With DFT (PBEsol), we obtain for the rock-salt yttrium monoantimonide(001) surface (space group #225) (15.3 Å thin film) a nearest-neighbor distance averaged over all atoms of 3.021 Å, a distance between the top and bottom atomic planes of the slab of 12.47 Å and a separation of the closest pair of atoms of 2.967 Å.
With DFT (PBE), we obtain for the CoAg(11-20) surface (space group #166) (5.4 Å thin film) a nearest-neighbor distance averaged over all atoms of 2.465 Å, a distance between the top and bottom atomic planes of the slab of 4.331 Å and a separation of the closest pair of atoms of 2.282 Å.
With PBE+D3(BJ), we obtain for a 2D form of Li2ReCl6 (space group #148) (layer number N = 1) a nearest-neighbor distance averaged over all atoms of 2.406 Å, a thickness t measured between outermost atomic centres of 2.745 Å and an a-axis length of 6.167 Å.
With DFT (PBEsol), we obtain for the (110) surface of Ta (space group Im-3m) (13.9 Å film) a nearest-neighbor distance averaged over all atoms of 2.785 Å, a distance between the top and bottom atomic planes of the slab of 11.39 Å and a separation of the closest pair of atoms of 2.760 Å.
Calculations on the (11-20) surface of Al2PAs (space group R3m) (5.9 Å film) with DFT (PBEsol) yield a nearest-neighbor distance averaged over all atoms of 2.369 Å, a distance between the top and bottom atomic planes of the slab of 4.492 Å and a separation of the closest pair of atoms of 2.323 Å.
With DFT (PBE), we obtain for the InGaNAs(11-20) surface (space group #156) (7.6 Å thin film) a nearest-neighbor distance averaged over all atoms of 2.097 Å, a distance between the top and bottom atomic planes of the slab of 6.846 Å and a separation of the closest pair of atoms of 1.857 Å.
Calculations on the (010) surface of In2AlP2Sb (space group Imm2) (6.3 Å film) with DFT (PBEsol) yield a nearest-neighbor distance averaged over all atoms of 2.529 Å, a distance between the top and bottom atomic planes of the slab of 4.965 Å and a separation of the closest pair of atoms of 2.404 Å.
Calculations on the (110) surface of SiO2 (space group I-4) (6.3 Å film) with DFT (PBE) yield a nearest-neighbor distance averaged over all atoms of 1.598 Å, a distance between the top and bottom atomic planes of the slab of 5.774 Å and a separation of the closest pair of atoms of 1.533 Å.
Calculations on the InGa4Sb5(11-20) surface (space group #160) (4.5 Å thin film) with DFT (PBE) yield a nearest-neighbor distance averaged over all atoms of 2.668 Å, a distance between the top and bottom atomic planes of the slab of 3.164 Å and a separation of the closest pair of atoms of 2.645 Å.
Calculations on a 2D form of Sn2Ge2SeS3 with rev-vdW-DF2 yield a nearest-neighbor distance averaged over all atoms of 2.528 Å, a thickness t measured between outermost atomic centres of 8.372 Å, an a-axis length of 3.890 Å, a unit-cell parameter b of 4.420 Å, an average distance from Se to its 3 nearest neighbors of 2.708 Å and an average distance from S to its 3 nearest neighbors of 2.568 Å.
Calculations on the NbW(100) surface (space group #65) (6.5 Å thin film) with DFT (PBE) yield a nearest-neighbor distance averaged over all atoms of 2.663 Å, a distance between the top and bottom atomic planes of the slab of 4.788 Å and a separation of the closest pair of atoms of 2.627 Å.
With DFT (PBEsol), we obtain for the Sn3Ge(001) surface (space group #15) (4.0 Å thin film) a nearest-neighbor distance averaged over all atoms of 2.821 Å, a distance between the top and bottom atomic planes of the slab of 2.613 Å and a separation of the closest pair of atoms of 2.759 Å.